Computed values

Calculations on the gas-phase dissociative electron attachment e⁻ + InCl(OEt) → In(OEt)⁻ + Cl with CCSD(T)//ωB97X-D3(BJ) (remark: not checked against measurements) yield a thermochemical threshold energy at 0 K of 1.76 eV. With B2GP-PLYP-D3(BJ)//ωB97X-D3(BJ), we obtain for the gas-phase DI channel e⁻ + PO2Br → 2e⁻ + POBr⁺ + O (remark: not checked against measurements) a thermochemical threshold energy at 0 K of 15.44 eV. Calculations on the gas-phase dissociative ionization e⁻ + HfCl3(NEt2) → HfCl3⁺ + NEt2 + 2 e⁻ with r²SCAN-D4//ωB97X-D3(BJ) (remark: not checked against measurements) yield a thermochemical threshold energy at 0 K of 11.80 eV. With r²SCAN-D4//ωB97X-D3(BJ), we obtain for the gas-phase dissociative ionization e⁻ + TiCl3(OEt) → TiCl2(OEt) + Cl⁺ + 2 e⁻ (remark: not checked against measurements) a thermochemical threshold energy at 0 K of 17.33 eV. With B2GP-PLYP-D3(BJ)//ωB97X-D3(BJ), we obtain for the gas-phase dissociative electron attachment e⁻ + SiMe3Cl → SiMe3⁻ + Cl (remark: not checked against measurements) a thermochemical threshold energy at 0 K of 4.22 eV. With r²SCAN-D4//ωB97X-D3(BJ), we obtain for the gas-phase dissociative ionization e⁻ + RhH(chd) → RhH + chd⁺ + 2 e⁻ (chd: 1,3-cyclohexadiene) (remark: not checked against measurements) a thermochemical threshold energy at 0 K of 10.06 eV. Calculations on the ion-pair process e⁻ + Co(CO)2(NO)(OH2) → [Co(CO)2(NO)]⁻ + [H2O]⁺ + e⁻ (gas phase) with B2GP-PLYP-D3(BJ)//ωB97X-D3(BJ) (remark: not checked against measurements) yield a thermochemical threshold energy at 0 K of 11.37 eV. With r²SCAN-D4//ωB97X-D3(BJ), we obtain for the gas-phase DEA channel Cu(O2CH)2 + e⁻ → Cu(O2CH) + O2CH⁻ (remark: not checked against measurements) a thermochemical threshold energy at 0 K of 0.59 eV.